[ωB97X-D3(BJ)] gaseous AlH2(NiPr2)⁻, doublet, anion of: (diisopropylamido)dihydridoaluminium (remark: the ion is at best metastable): central atom–ligand distance d(Al–H) = 1.636 Å, distance between Al and N = 1.862 Å, H-Al-H bond angle = 113 °, smallest angle subtended at aluminum by its hydrogen and nitrogen neighbours = 108 °, largest H–Al–N bond angle = 110 °
[r2SCAN-D4//ωB97X-D3(BJ)] gas-phase dissociative electron attachment e⁻ + AlMe2(tBu) → AlMe2 + tBu⁻ (remark: not checked against measurements): thermochemical threshold E_th(0 K) = 2.83 eV
[RPBE] cubic OsAl (Pm-3m, #221), osmium–aluminum divacancy (remark: the same calculation in r2SCAN missed its lab check on diffusion in compounds; its lowest form is 2 × Os vacancy plus Os on Al's site; a lower path may exist; uses lower magnetic states in which it wasn't relaxed): activation energy for migration = 2.59 eV, activation energy for diffusion (formation + migration), stoichiometric crystal at 300 °C = 5.49 eV, diffusion barrier with the lowest metastable state along the pathway as the energy zero = 2.21 eV, activated-state energy for the defect jump, measured from the unreconstructed structure = 1.25 eV
[r2SCAN + T-matrix and Boltzmann transport] c-BN, interstitial Li atom, q = +1, n_def = 1 × 10²⁰ cm⁻³, no scattering by free carriers (remark: this method missed its lab check on dopants that give free carriers; the defect's scattering is probably a little low): phonon thermal conductivity degradation (T = 300 K) = 26 %, excess thermal resistivity at 300 K = 0.42 m K/kW
[transition-state theory on r2SCAN+rVV10] hydroxylated ZrO2(-111) in the monoclinic phase, with 4.5 bridging OH/nm², reaction O-H* + Ru(EtCp)2 → O-Ru(EtCp)* + EtCpH (Ru(EtCp)2 = bis(ethylcyclopentadienyl)ruthenium) at a full inhibitor layer of (dimethylamino)trimethylsilane (bound by SiMe3(NMe2) + H* → SiC3H9* + C2H7N; 3.0 per nm²), less one molecule per cell,, 1.33 nm² supercell, gas pressure 10 Pa (remark: not checked against measurements; with estimated vibrations): Arrhenius activation energy E_a with the adsorbed state as initial state, T = 250 °C = 3.11 eV, log10 of the first-order pre-exponential factor for reaction of the adsorbed species in s⁻¹ at 250 °C = 12.5, decadic logarithm of the rate coefficient in s⁻¹ for reaction out of the adsorbed state at 250 °C = -17.5, log10 of the backward rate constant (s⁻¹) at 250 °C = 7.5, log10 of the probability of reaction per gas-surface collision at 250 °C = -26.7
[ωB97M-V//ωB97X-D3(BJ)] gas-phase dissociation Ge(allyl)Me3⁺ → Ge(allyl)Me2 + CH3⁺ (remark: not checked against measurements): dissociation energy at 0 K = 5.20 eV
[HSE06//r2SCAN+rVV10] a rearranged form of α-cristobalite SiO2(101) with NH2, after replacing 1.2 NH2 per nm² by Cl, 1.63 nm² cell (remark: the surface is metastable, as it has a lower form): shift of the vacuum level from the unmodified surface, relative to the potential deep in the slab = 0.67 eV
[r2SCAN+rVV10] NiF2 in its bulk form (P42/mnm), etch reaction NiF2(s) + HCl(g) → NiFCl(g) + HF(g): overall energy of reaction per atom etched = 2.97 eV
[r2SCAN ΔSCF] amorphous indium-zinc oxide (1:1 In:Zn), nearest metal to an H on metal at interstitial H (charge -1) (remark: not checked against measurements; a learned potential made the glass; some sites may ionize in a larger cell; some sites include a lasting rearrangement of the glass; most sites probably have a lower form): Zn 2p ΔBE spread (1σ over the 10 selected sites that are Zn) = 0.27 eV
[r2SCAN ΔSCF on r2SCAN+rVV10 geometries] hydroxylated (-111) surface of monoclinic HfO2 with 2.3 terminal and 2.3 bridging OH groups per nm², Br atom (bonded to H, and to Hf of the surface; donating an H bond to O) of intact adsorbed HBr, θ = 0.76 nm⁻² (remark: its lab check passed, but had no case like this; at best metastable, as a reacted form is lower): Br 3d5/2 core ionization energy (relative to the vacuum level of the surface with no adsorbate, calibrated using one experimental peak) = 75.03 eV
[DFT (r2SCAN)] AlN (P6_3mc, #186), ordered B-for-Al substitution (1 per 6 Al sites), wurtzite-type, uncharged Al5BN6 cell in space group P31m, [0001] tensile loading with all other stresses relaxed to zero: shortest interatomic distance d(B–N) at the highest stress for pairs that were neighbours before straining = 1.61 Å, length of the longest original B–N bond at the stress maximum = 1.92 Å, shortest interatomic distance d(Al–N) at the highest stress for pairs that were neighbours before straining = 1.86 Å, length of the longest original Al–N bond at the stress maximum = 2.03 Å
[DFT (PBEsol)] Mo (Im-3m), Mn on Mo's site at the 1/2⟨111⟩ edge dislocation, Burgers vector 1/2⟨111⟩, line along ⟨112⟩, glide plane (110), one defect per 7.7 Å of line: bulk value of the shortest Mn bond length = 2.7 Å, Löwdin atomic charge on Mn (bulk) = 0.42 e, m_Hirshfeld(Mn) in the bulk = 2.10 μ_B
[dielectric-dependent range-separated hybrid r2SCAN] S adatom defect in free-standing monolayer GaS (remark: the defect holds the carrier little better than the perfect sheet does; the same atoms are lower as another defect; such values missed their lab check): (1−/2−) thermodynamic transition level above the valence band edge = 4.34 eV, (1−/2−) thermodynamic transition level below the conduction band edge = -0.05 eV, position of the -1/-2 defect transition level relative to E_vac = -3.00 eV
[r2SCAN+rVV10] polar orthorhombic (Pca21) HfO2 with Sn on 3.12% of the cation sites, unstressed, disorder represented by a single Hf31SnO64 quasirandom cell (remark: not checked against measurements): ε_∞ (mean) = 4.73
[r2SCAN-D4//ωB97X-D3(BJ)] e + AlH2(AsH3) → AsH3 + AlH2+ + 2e (dissociative ionization, gas phase) (remark: not checked against measurements): thermochemical threshold E_th(0 K) = 7.81 eV
[DFT (PBEsol)] Ir_3 on NH-terminated TiN(111), NH filling every site of the next N layer, no reaction with the surface (remark: the same calculation in r2SCAN+rVV10 missed its lab check; rests on an intact structure that is metastable against reacting with the surface; an idealized termination; the flat form isn't level): energy of the heaped or upright form less the flat-lying form = -1.49 eV